Relaxed structures from a DFT study of these cases:
- the reaction Al(CH3COO)* + F* + CH3COOH(g) → Al(CH3COO)2* + HF(g) at a top Al atom (originally bonded to 3 F and 3 O) on fluorinated α-Al2O3(0001), with 10.2 F per nm²
- the reaction Al(CH3COO)2* + F* → Al vacancy + AlF(CH3COO)2(g) at a top Al atom (originally bonded to 3 F and 3 O) on fluorinated α-Al2O3(0001), with 10.2 F per nm²
- the reaction Al* + 3 F* → Al vacancy + AlF3(g) at a top Al atom (originally bonded to 3 F and 3 O) on fluorinated α-Al2O3(0001), with 10.2 F per nm²
- the reaction Al* + 3 F* + 2 CH3COOH(g) → Al vacancy + AlF(CH3COO)2(g) + 2 HF(g) at a top Al atom (originally bonded to 3 F and 3 O) on fluorinated α-Al2O3(0001), with 10.2 F per nm²
- a top Al atom (originally bonded to 3 F and 3 O) carrying 1 CH3COO (the surface has 1 F fewer) on fluorinated α-Al2O3(0001), with 10.2 F per nm²
- a top Al atom (originally bonded to 3 F and 3 O) carrying 2 CH3COO (the surface has 2 F fewer) on fluorinated α-Al2O3(0001), with 10.2 F per nm²

They can include metastable forms and reference structures, such as a clean host or a free molecule. Learned potentials proposed many of the starting structures, and made any amorphous part.

A slab (Al56C4F26H6O74), relaxed in r2SCAN+rVV10 with the first 42 atoms held:
166
Lattice="12.5758 0 0 -6.2879 10.891 0 0 0 30" pbc="T T F"
F 8.126 1.446 6.001
F 3.639 3.002 6.001
F -0.848 4.56 6
F 7.23 6.113 6.001
F 2.74 7.672 6
F -1.755 9.225 6
F 6.331 10.783 6
Al 0.031 0.167 7.603
Al 8.114 1.724 7.604
Al 3.624 3.28 7.603
Al -0.867 4.836 7.604
Al 7.217 6.391 7.604
Al 2.726 7.947 7.604
Al -1.766 9.503 7.603
F 8.436 0.029 8.319
F 3.944 1.584 8.319
F -0.547 3.14 8.318
F 7.538 4.697 8.318
F 3.046 6.253 8.318
F -1.445 7.808 8.318
F 6.639 9.364 8.318
O 11.106 0.622 8.385
O 1.325 1.072 8.357
O 6.614 2.178 8.385
O 9.409 2.628 8.357
O 2.123 3.734 8.385
O 4.918 4.184 8.357
O -2.368 5.29 8.385
O 0.427 5.74 8.357
O 5.716 6.846 8.385
O -4.065 7.295 8.357
O 1.225 8.402 8.385
O 4.02 8.852 8.357
O -3.267 9.957 8.384
O -0.472 10.407 8.357
Al 5.508 1.033 9.221
Al 1.017 2.589 9.221
Al 9.102 4.145 9.221
Al 4.61 5.701 9.221
Al 0.118 7.257 9.221
Al -4.372 8.813 9.221
Al 3.712 10.369 9.221
Al 2.662 0.471 9.541
Al 10.747 2.026 9.543
Al 6.255 3.583 9.545
Al 1.768 5.138 9.541
Al -2.732 6.69 9.546
Al 5.358 8.248 9.544
Al 0.869 9.807 9.536
O 4.287 0.108 10.459
O 6.815 0.523 10.484
O 9.611 0.904 10.471
O -0.201 1.667 10.471
O 2.32 2.085 10.486
O 5.121 2.454 10.465
O 7.884 3.223 10.471
O 10.407 3.638 10.492
O 0.63 4.013 10.47
O 3.389 4.78 10.46
O 5.92 5.194 10.486
O 8.71 5.566 10.481
O -1.1 6.327 10.471
O 1.422 6.749 10.486
O 4.223 7.124 10.467
O 6.984 7.889 10.474
O -3.07 8.304 10.485
O -0.269 8.677 10.461
O 2.491 9.451 10.458
O 5.021 9.867 10.483
O -4.763 10.235 10.472
Al 0.016 0.009 11.298
Al 8.094 1.568 11.3
Al 3.611 3.128 11.294
Al -0.881 4.672 11.294
Al 7.193 6.232 11.317
Al 2.713 7.796 11.294
Al -1.779 9.344 11.269
Al 5.375 1.034 11.82
Al 0.896 2.585 11.82
Al 8.956 4.141 11.831
Al 4.48 5.701 11.827
Al -0.005 7.247 11.81
Al -4.523 8.805 11.827
Al 3.586 10.371 11.81
O 11.156 0.521 12.632
O 3.852 1.684 12.624
O 6.682 2.055 12.618
O 2.174 3.622 12.64
O 4.692 4.052 12.626
O -2.32 5.18 12.648
O 2.964 6.361 12.638
O 5.774 6.729 12.634
O -1.533 7.907 12.629
O 1.285 8.281 12.616
O 3.795 8.734 12.622
O -3.229 9.853 12.633
O -0.699 10.265 12.632
O 8.363 0.138 12.653
O 1.106 0.928 12.658
O 9.192 2.487 12.665
O -0.618 3.254 12.655
O 7.45 4.792 12.688
O 0.209 5.601 12.67
O 8.287 7.149 12.659
O 6.549 9.468 12.672
Al 0.945 9.889 13.539
Al 2.747 0.578 13.582
Al 10.818 2.127 13.572
Al 6.286 3.648 13.617
Al 1.874 5.232 13.59
Al -2.674 6.792 13.559
Al 5.39 8.329 13.63
Al -1.925 9.346 13.844
Al 12.465 0.006 13.888
Al 7.95 1.546 13.898
Al 3.512 3.104 13.891
Al -0.996 4.676 13.888
Al 7.024 6.21 13.924
Al 2.63 7.773 13.89
F 5.094 2.579 14.625
F -0.313 8.764 14.642
O 2.389 1.965 14.741
O 10.476 3.535 14.746
F 4.183 7.36 14.68
O -2.988 8.192 14.732
O 6.879 0.378 14.756
F 9.533 1.005 14.823
O -0.414 1.527 14.766
O 7.671 3.05 14.792
F 0.551 4.125 14.829
O 3.174 4.615 14.779
O 5.965 5.063 14.803
F 8.641 5.676 14.833
O -1.314 6.184 14.8
O 1.492 6.64 14.753
O 6.787 7.748 14.78
O 2.256 9.284 14.758
O 5.073 9.789 14.765
F -4.832 10.347 14.828
O -2.206 10.835 14.789
Al -0.016 7.152 15.411
Al 0.888 2.434 15.493
Al 8.963 3.984 15.479
Al -4.494 8.656 15.495
Al 3.547 10.195 15.493
Al 5.447 0.482 15.761
Al 4.507 5.15 15.815
O 4.657 3.663 16.863
O -0.653 9.915 16.867
F 4.305 6.308 16.98
O 5.512 1.638 17.103
F 0.882 2.682 17.114
F 8.932 4.195 17.113
O 0.022 7.805 17.052
F -4.414 8.896 17.116
F 3.378 10.431 17.116
C 5.403 2.861 17.461
C -0.053 9.012 17.493
H 7.174 3.628 18.267
H 1.61 9.708 18.525
C 6.196 3.301 18.638
C 0.62 9.309 18.78
H 5.716 4.148 19.122
H 6.36 2.477 19.328
H 0.076 10.079 19.322
H 0.754 8.409 19.372

A slab (Al56C4F26H6O74), relaxed in r2SCAN+rVV10 with the first 42 atoms held:
166
Lattice="12.5758 0 0 -6.2879 10.891 0 0 0 30" pbc="T T F"
F 8.126 1.446 6.001
F 3.639 3.002 6.001
F -0.848 4.56 6
F 7.23 6.113 6.001
F 2.74 7.672 6
F -1.755 9.225 6
F 6.331 10.783 6
Al 0.031 0.167 7.603
Al 8.114 1.724 7.604
Al 3.624 3.28 7.603
Al -0.867 4.836 7.604
Al 7.217 6.391 7.604
Al 2.726 7.947 7.604
Al -1.766 9.503 7.603
F 8.436 0.029 8.319
F 3.944 1.584 8.319
F -0.547 3.14 8.318
F 7.538 4.697 8.318
F 3.046 6.253 8.318
F -1.445 7.808 8.318
F 6.639 9.364 8.318
O 11.106 0.622 8.385
O 1.325 1.072 8.357
O 6.614 2.178 8.385
O 9.409 2.628 8.357
O 2.123 3.734 8.385
O 4.918 4.184 8.357
O -2.368 5.29 8.385
O 0.427 5.74 8.357
O 5.716 6.846 8.385
O -4.065 7.295 8.357
O 1.225 8.402 8.385
O 4.02 8.852 8.357
O -3.267 9.957 8.384
O -0.472 10.407 8.357
Al 5.508 1.033 9.221
Al 1.017 2.589 9.221
Al 9.102 4.145 9.221
Al 4.61 5.701 9.221
Al 0.118 7.257 9.221
Al -4.372 8.813 9.221
Al 3.712 10.369 9.221
Al 2.661 0.471 9.542
Al 10.747 2.025 9.544
Al 6.256 3.583 9.545
Al 1.768 5.139 9.542
Al -2.732 6.69 9.546
Al 5.357 8.248 9.545
Al 0.87 9.808 9.536
O 4.287 0.108 10.458
O 6.815 0.523 10.484
O 9.61 0.903 10.471
O -0.2 1.666 10.471
O 2.32 2.085 10.487
O 5.121 2.454 10.465
O 7.884 3.222 10.471
O 10.407 3.637 10.49
O 0.63 4.013 10.47
O 3.388 4.78 10.461
O 5.92 5.194 10.485
O 8.71 5.566 10.479
O -1.099 6.327 10.47
O 1.423 6.75 10.487
O 4.222 7.124 10.469
O 6.984 7.889 10.473
O -3.069 8.304 10.484
O -0.267 8.677 10.46
O 2.49 9.451 10.459
O 5.021 9.867 10.483
O -4.763 10.235 10.471
Al 0.015 0.009 11.299
Al 8.095 1.567 11.302
Al 3.612 3.129 11.294
Al -0.882 4.671 11.291
Al 7.192 6.231 11.316
Al 2.713 7.797 11.298
Al -1.777 9.344 11.264
Al 5.377 1.035 11.82
Al 0.896 2.586 11.821
Al 8.955 4.139 11.829
Al 4.478 5.702 11.829
Al -0.002 7.246 11.81
Al -4.523 8.805 11.826
Al 3.585 10.371 11.812
O 11.157 0.52 12.631
O 3.854 1.685 12.622
O 6.682 2.055 12.62
O 2.174 3.622 12.643
O 4.691 4.054 12.625
O -2.32 5.177 12.639
O 2.961 6.362 12.646
O 5.774 6.73 12.634
O -1.531 7.908 12.626
O 1.283 8.28 12.624
O 3.795 8.734 12.621
O -3.231 9.853 12.631
O -0.698 10.264 12.631
O 8.362 0.138 12.654
O 1.107 0.927 12.659
O 9.192 2.488 12.663
O -0.619 3.252 12.655
O 7.45 4.792 12.686
O 0.212 5.601 12.671
O 8.288 7.151 12.657
O 6.552 9.468 12.673
Al 0.948 9.89 13.546
Al 2.749 0.58 13.578
Al 10.815 2.124 13.574
Al 6.286 3.647 13.616
Al 1.872 5.232 13.599
Al -2.671 6.789 13.551
Al 5.389 8.33 13.63
Al -1.922 9.347 13.834
Al 12.465 0.006 13.888
Al 7.949 1.544 13.903
Al 3.513 3.105 13.891
Al -0.997 4.673 13.881
Al 7.024 6.209 13.922
Al 2.63 7.775 13.898
F 5.094 2.584 14.622
O 2.391 1.963 14.741
O 10.475 3.536 14.745
F 4.184 7.361 14.682
O -2.98 8.192 14.73
F -0.315 8.775 14.655
O 6.876 0.375 14.76
F 9.536 1.007 14.815
O -0.412 1.528 14.766
O 7.672 3.051 14.794
F 0.553 4.126 14.825
O 3.175 4.615 14.785
O 5.968 5.062 14.8
F 8.642 5.679 14.825
O -1.318 6.183 14.78
O 1.488 6.645 14.774
O 6.789 7.745 14.782
O 2.263 9.29 14.759
O 5.075 9.787 14.761
F -4.833 10.341 14.842
O -2.207 10.83 14.785
Al -0.032 7.154 15.411
Al 0.89 2.437 15.49
Al 8.963 3.99 15.476
Al -4.489 8.651 15.485
Al 3.554 10.197 15.503
Al 5.444 0.464 15.766
Al 4.515 5.143 15.819
O 4.671 3.658 16.867
O -0.76 9.926 16.917
F 4.336 6.307 16.981
O 5.53 1.634 17.091
F 0.9 2.699 17.109
F 8.929 4.236 17.106
O -0.3 7.746 17.051
F -4.349 8.852 17.115
F 3.444 10.462 17.119
C 5.422 2.853 17.456
C -0.787 8.837 17.53
H 7.2 3.603 18.264
C 6.218 3.287 18.634
H -2.508 8.632 18.674
C -1.435 8.761 18.862
H 5.746 4.138 19.117
H 6.373 2.46 19.323
H -1.072 7.908 19.428
H -1.304 9.696 19.402

A slab (Al56C4F26H6O74), relaxed in r2SCAN+rVV10 with the first 42 atoms held:
166
Lattice="12.5758 0 0 -6.2879 10.891 0 0 0 30" pbc="T T F"
F 8.126 1.446 6.001
F 3.639 3.002 6.001
F -0.848 4.56 6
F 7.23 6.113 6.001
F 2.74 7.672 6
F -1.755 9.225 6
F 6.331 10.783 6
Al 0.031 0.167 7.603
Al 8.114 1.724 7.604
Al 3.624 3.28 7.603
Al -0.867 4.836 7.604
Al 7.217 6.391 7.604
Al 2.726 7.947 7.604
Al -1.766 9.503 7.603
F 8.436 0.029 8.319
F 3.944 1.584 8.319
F -0.547 3.14 8.318
F 7.538 4.697 8.318
F 3.046 6.253 8.318
F -1.445 7.808 8.318
F 6.639 9.364 8.318
O 11.106 0.622 8.385
O 1.325 1.072 8.357
O 6.614 2.178 8.385
O 9.409 2.628 8.357
O 2.123 3.734 8.385
O 4.918 4.184 8.357
O -2.368 5.29 8.385
O 0.427 5.74 8.357
O 5.716 6.846 8.385
O -4.065 7.295 8.357
O 1.225 8.402 8.385
O 4.02 8.852 8.357
O -3.267 9.957 8.384
O -0.472 10.407 8.357
Al 5.508 1.033 9.221
Al 1.017 2.589 9.221
Al 9.102 4.145 9.221
Al 4.61 5.701 9.221
Al 0.118 7.257 9.221
Al -4.372 8.813 9.221
Al 3.712 10.369 9.221
Al 2.661 0.471 9.542
Al 10.746 2.025 9.545
Al 6.256 3.583 9.544
Al 1.767 5.139 9.542
Al -2.732 6.69 9.545
Al 5.357 8.248 9.545
Al 0.87 9.808 9.536
O 4.287 0.108 10.458
O 6.814 0.524 10.486
O 9.609 0.903 10.472
O -0.2 1.667 10.473
O 2.32 2.085 10.488
O 5.121 2.454 10.464
O 7.884 3.222 10.471
O 10.408 3.636 10.49
O 0.63 4.013 10.472
O 3.387 4.78 10.461
O 5.919 5.194 10.485
O 8.711 5.566 10.478
O -1.098 6.326 10.47
O 1.423 6.75 10.488
O 4.222 7.124 10.468
O 6.984 7.889 10.472
O -3.069 8.303 10.482
O -0.267 8.676 10.46
O 2.489 9.452 10.458
O 5.021 9.868 10.483
O -4.763 10.235 10.471
Al 0.015 0.009 11.299
Al 8.093 1.569 11.304
Al 3.614 3.129 11.292
Al -0.882 4.671 11.294
Al 7.193 6.23 11.315
Al 2.713 7.798 11.296
Al -1.778 9.343 11.262
Al 5.378 1.034 11.821
Al 0.896 2.586 11.822
Al 8.954 4.139 11.831
Al 4.481 5.703 11.829
Al -0.001 7.244 11.81
Al -4.524 8.804 11.824
Al 3.583 10.373 11.813
O 11.156 0.522 12.633
O 3.857 1.683 12.625
O 6.678 2.056 12.622
O 2.173 3.621 12.646
O 4.69 4.053 12.625
O -2.318 5.175 12.639
O 2.964 6.361 12.644
O 5.775 6.733 12.63
O -1.533 7.903 12.625
O 1.282 8.281 12.623
O 3.793 8.736 12.619
O -3.231 9.85 12.625
O -0.698 10.263 12.633
O 8.358 0.14 12.658
O 1.108 0.928 12.662
O 9.191 2.487 12.661
O -0.618 3.25 12.66
O 7.449 4.794 12.681
O 0.214 5.598 12.675
O 8.289 7.151 12.654
O 6.55 9.47 12.671
Al 2.75 0.574 13.577
Al 10.81 2.125 13.578
Al 6.289 3.652 13.624
Al 1.878 5.233 13.598
Al -2.674 6.783 13.555
Al 5.39 8.331 13.629
Al 0.943 9.893 13.55
Al -1.925 9.335 13.828
Al 12.463 0.005 13.888
Al 7.946 1.55 13.906
Al 3.518 3.106 13.884
Al -1 4.669 13.886
Al 7.03 6.215 13.919
Al 2.63 7.779 13.893
F 5.087 2.601 14.641
F -0.316 8.767 14.649
O 2.402 1.96 14.743
O 10.469 3.535 14.748
F 4.185 7.366 14.672
O -2.982 8.186 14.728
O 6.866 0.391 14.771
F 9.533 1.006 14.818
O -0.413 1.526 14.772
O 7.675 3.058 14.787
F 0.551 4.12 14.842
O 3.181 4.608 14.793
O 5.97 5.073 14.79
F 8.645 5.68 14.819
O -1.315 6.18 14.784
O 1.495 6.643 14.768
O 6.792 7.751 14.78
O 2.257 9.292 14.76
O 5.072 9.789 14.761
F -4.833 10.344 14.833
O -2.214 10.811 14.782
Al -0.025 7.15 15.403
Al 0.895 2.43 15.479
Al 8.957 3.988 15.496
Al -4.486 8.655 15.489
Al 3.551 10.195 15.505
Al 5.423 0.46 15.765
Al 4.529 5.153 15.816
O 4.689 3.74 16.944
O -0.618 9.922 16.899
F 4.337 6.34 16.953
O 5.059 1.558 17.094
F 0.971 2.65 17.11
F 8.937 4.241 17.118
O -0.218 7.733 17.058
F -4.343 8.896 17.111
F 3.431 10.448 17.122
C 4.572 2.654 17.536
C -0.571 8.864 17.56
H 2.769 2.437 18.561
C 3.821 2.597 18.821
H -2.044 8.653 19.013
C -0.969 8.863 18.99
H 3.895 3.548 19.343
H 4.156 1.768 19.437
H -0.802 9.841 19.432
H -0.456 8.077 19.537

A slab (Al56C4F26H6O74), relaxed in r2SCAN+rVV10 with the first 42 atoms held:
166
Lattice="12.5758 0 0 -6.2879 10.891 0 0 0 30" pbc="T T F"
F 8.126 1.446 6.001
F 3.639 3.002 6.001
F -0.848 4.56 6
F 7.23 6.113 6.001
F 2.74 7.672 6
F -1.755 9.225 6
F 6.331 10.783 6
Al 0.031 0.167 7.603
Al 8.114 1.724 7.604
Al 3.624 3.28 7.603
Al -0.867 4.836 7.604
Al 7.217 6.391 7.604
Al 2.726 7.947 7.604
Al -1.766 9.503 7.603
F 8.436 0.029 8.319
F 3.944 1.584 8.319
F -0.547 3.14 8.318
F 7.538 4.697 8.318
F 3.046 6.253 8.318
F -1.445 7.808 8.318
F 6.639 9.364 8.318
O 11.106 0.622 8.385
O 1.325 1.072 8.357
O 6.614 2.178 8.385
O 9.409 2.628 8.357
O 2.123 3.734 8.385
O 4.918 4.184 8.357
O -2.368 5.29 8.385
O 0.427 5.74 8.357
O 5.716 6.846 8.385
O -4.065 7.295 8.357
O 1.225 8.402 8.385
O 4.02 8.852 8.357
O -3.267 9.957 8.384
O -0.472 10.407 8.357
Al 5.508 1.033 9.221
Al 1.017 2.589 9.221
Al 9.102 4.145 9.221
Al 4.61 5.701 9.221
Al 0.118 7.257 9.221
Al -4.372 8.813 9.221
Al 3.712 10.369 9.221
Al 2.661 0.474 9.543
Al 10.748 2.026 9.548
Al 6.255 3.583 9.543
Al 1.762 5.133 9.544
Al -2.728 6.69 9.541
Al 5.36 8.251 9.542
Al 0.871 9.81 9.534
O 4.292 0.112 10.463
O 6.815 0.531 10.48
O 9.611 0.899 10.467
O -0.2 1.67 10.47
O 2.322 2.083 10.485
O 5.123 2.46 10.473
O 7.874 3.229 10.464
O 10.405 3.641 10.484
O 0.624 4.012 10.478
O 3.389 4.781 10.468
O 5.914 5.199 10.489
O 8.713 5.57 10.474
O -1.1 6.324 10.471
O 1.424 6.741 10.483
O 4.224 7.124 10.469
O 6.986 7.888 10.47
O -3.066 8.305 10.483
O -0.268 8.678 10.46
O 2.495 9.444 10.466
O 5.021 9.859 10.488
O -4.761 10.235 10.469
Al 0.014 0.017 11.305
Al 8.099 1.578 11.295
Al 3.6 3.124 11.302
Al -0.89 4.655 11.311
Al 7.199 6.232 11.302
Al 2.714 7.785 11.284
Al -1.779 9.349 11.269
Al 5.384 1.051 11.822
Al 0.866 2.587 11.845
Al 8.961 4.15 11.828
Al 4.486 5.697 11.823
Al -0.021 7.229 11.795
Al -4.502 8.814 11.815
Al 3.598 10.38 11.821
O 8.332 0.14 12.62
O 11.182 0.509 12.619
O 3.869 1.7 12.637
O 9.187 2.513 12.621
O 2.174 3.624 12.638
O 4.697 4.052 12.646
O -2.319 5.191 12.644
O 5.763 6.748 12.641
O -1.526 7.918 12.629
O 1.287 8.258 12.583
O -3.209 9.86 12.621
O -0.676 10.277 12.636
O 1.117 0.93 12.659
O 6.677 2.038 12.668
O -0.644 3.24 12.691
O 7.445 4.807 12.663
O 0.208 5.6 12.666
O 2.977 6.364 12.664
O 8.294 7.159 12.655
O 3.8 8.712 12.655
O 6.579 9.473 12.659
Al 0.953 9.849 13.434
Al 2.748 0.592 13.576
Al 6.297 3.65 13.627
Al 1.84 5.23 13.576
Al -2.661 6.796 13.569
Al 5.44 8.367 13.587
Al 10.748 2.069 13.726
Al 12.467 0.015 13.896
Al 8.086 1.605 13.891
Al 3.518 3.115 13.905
Al -1.011 4.664 13.899
Al 7.073 6.222 13.893
Al 2.605 7.801 13.886
Al -1.917 9.361 13.852
F -0.293 8.799 14.626
F 6.792 0.404 14.743
O 2.394 1.98 14.736
O -2.987 8.208 14.732
O 2.218 9.34 14.704
O 5.067 9.76 14.734
O 9.539 1.077 14.765
O -0.371 1.519 14.801
F 5.061 2.626 14.757
O 7.653 3.091 14.761
O 10.468 3.583 14.793
F 0.57 4.143 14.819
O 3.163 4.639 14.768
O 5.963 5.108 14.756
F 8.644 5.687 14.817
O -1.298 6.207 14.788
O 1.492 6.662 14.755
F 4.134 7.248 14.847
O 6.779 7.744 14.774
F -4.819 10.341 14.82
O -2.19 10.862 14.753
Al -0.019 7.182 15.419
Al 3.529 10.351 15.409
Al 0.911 2.447 15.518
Al 8.939 3.967 15.536
Al 4.454 5.55 15.498
Al -4.499 8.658 15.497
Al 5.221 0.619 15.945
O -0.725 9.935 16.827
O 6.355 1.694 17.014
O 0.044 7.869 17.044
F 0.918 2.762 17.125
F 8.849 4.278 17.143
F 4.425 5.714 17.134
F -4.439 8.888 17.118
F 3.406 10.237 17.062
O 4.213 1.559 17.212
C -0.047 9.088 17.455
C 5.309 2.064 17.65
H 1.694 9.777 18.346
H 5.02 3.989 18.409
C 0.698 9.451 18.68
C 5.353 3.013 18.778
H 6.366 3.109 19.158
H 0.221 10.282 19.192
H 0.825 8.588 19.328
H 4.65 2.704 19.55

A slab (Al56C4F26H6O74), relaxed in r2SCAN+rVV10 with the first 42 atoms held:
166
Lattice="12.5758 0 0 -6.2879 10.891 0 0 0 30" pbc="T T F"
F 8.126 1.446 6.001
F 3.639 3.002 6.001
F -0.848 4.56 6
F 7.23 6.113 6.001
F 2.74 7.672 6
F -1.755 9.225 6
F 6.331 10.783 6
Al 0.031 0.167 7.603
Al 8.114 1.724 7.604
Al 3.624 3.28 7.603
Al -0.867 4.836 7.604
Al 7.217 6.391 7.604
Al 2.726 7.947 7.604
Al -1.766 9.503 7.603
F 8.436 0.029 8.319
F 3.944 1.584 8.319
F -0.547 3.14 8.318
F 7.538 4.697 8.318
F 3.046 6.253 8.318
F -1.445 7.808 8.318
F 6.639 9.364 8.318
O 11.106 0.622 8.385
O 1.325 1.072 8.357
O 6.614 2.178 8.385
O 9.409 2.628 8.357
O 2.123 3.734 8.385
O 4.918 4.184 8.357
O -2.368 5.29 8.385
O 0.427 5.74 8.357
O 5.716 6.846 8.385
O -4.065 7.295 8.357
O 1.225 8.402 8.385
O 4.02 8.852 8.357
O -3.267 9.957 8.384
O -0.472 10.407 8.357
Al 5.508 1.033 9.221
Al 1.017 2.589 9.221
Al 9.102 4.145 9.221
Al 4.61 5.701 9.221
Al 0.118 7.257 9.221
Al -4.372 8.813 9.221
Al 3.712 10.369 9.221
Al 2.67 0.477 9.542
Al 10.75 2.029 9.538
Al 6.251 3.582 9.548
Al 1.767 5.133 9.546
Al -2.729 6.693 9.539
Al 5.358 8.247 9.54
Al 0.867 9.807 9.537
O 4.299 0.106 10.469
O 6.817 0.519 10.494
O 9.617 0.904 10.473
O -0.202 1.668 10.464
O 2.325 2.082 10.491
O 5.127 2.453 10.478
O 7.878 3.227 10.464
O 10.409 3.642 10.485
O 0.626 4.01 10.475
O 3.386 4.779 10.464
O 5.915 5.198 10.476
O 8.711 5.572 10.473
O -1.111 6.335 10.466
O 1.42 6.748 10.477
O 4.219 7.125 10.464
O 6.987 7.891 10.467
O -3.066 8.304 10.487
O -0.272 8.683 10.468
O 2.497 9.444 10.461
O 5.021 9.865 10.49
O -4.751 10.24 10.47
Al 0.031 0.019 11.289
Al 8.087 1.573 11.304
Al 3.61 3.124 11.328
Al -0.89 4.679 11.298
Al 7.184 6.229 11.3
Al 2.707 7.777 11.283
Al -1.782 9.349 11.282
Al 5.392 1.051 11.849
Al 0.9 2.606 11.835
Al 8.94 4.174 11.818
Al 4.465 5.692 11.826
Al -0.015 7.237 11.808
Al -4.493 8.801 11.815
Al 3.597 10.357 11.796
O 8.396 0.146 12.642
O 11.194 0.511 12.628
O 3.876 1.672 12.648
O 9.179 2.519 12.611
O 4.701 4.059 12.626
O 0.193 5.596 12.62
O 5.763 6.746 12.617
O 1.272 8.288 12.594
O 3.8 8.709 12.639
O 6.58 9.482 12.636
O -3.195 9.848 12.617
O 1.08 0.962 12.665
O 6.705 2.042 12.667
O -0.635 3.217 12.668
O 2.193 3.604 12.653
O 7.435 4.814 12.655
O -2.325 5.148 12.671
O 2.952 6.352 12.655
O 8.303 7.151 12.651
O -1.515 7.914 12.656
O -0.677 10.278 12.698
Al 10.733 2.088 13.44
Al 2.704 0.557 13.536
Al 0.964 9.895 13.492
Al 6.282 3.666 13.65
Al 1.805 5.184 13.65
Al -2.663 6.783 13.599
Al 5.439 8.344 13.553
Al 8.069 1.614 13.94
Al 3.542 3.109 13.949
Al -0.947 4.658 13.902
Al 7.081 6.242 13.888
Al 2.582 7.759 13.861
Al -1.883 9.315 13.876
Al 6.209 10.874 13.905
F 7.01 0.393 14.704
F 5.105 2.737 14.723
F 0.574 4.269 14.739
O 1.471 6.677 14.734
O 6.781 7.781 14.73
O -3.02 8.23 14.741
O 2.224 9.287 14.709
O 5.066 9.741 14.702
F -2.241 10.796 14.722
O 9.689 1.091 14.807
O 2.508 1.927 14.761
O 7.694 3.151 14.761
O 10.507 3.457 14.784
O 3.189 4.655 14.778
O 5.984 5.151 14.766
F 8.633 5.666 14.821
O -1.329 6.186 14.761
F 4.138 7.257 14.809
F -0.357 8.82 14.834
O -4.833 10.53 14.899
O -0.362 1.492 15.054
Al 3.519 10.259 15.301
Al -4.547 8.792 15.45
Al 4.468 5.565 15.511
Al -0.034 7.112 15.477
Al 8.96 3.991 15.626
Al 1.297 1.284 15.777
Al 10.841 2.14 16.155
F 9.162 2.557 16.756
O 9.714 4.927 17.006
F 4.463 5.841 17.131
F -0.064 7.297 17.11
F -4.616 8.861 17.103
O 3.578 10.03 17.069
O -1.117 3.525 17.247
F 1.343 1.4 17.408
O 11.124 0.912 17.477
C -1.797 4.538 17.602
C 4.42 10.656 17.794
H 5.893 9.502 18.683
C -1.359 5.292 18.805
H -1.759 6.3 18.8
H -0.274 5.301 18.869
C 4.966 9.996 19
H 4.283 9.236 19.369
H -1.746 4.752 19.675
H 5.227 10.73 19.757
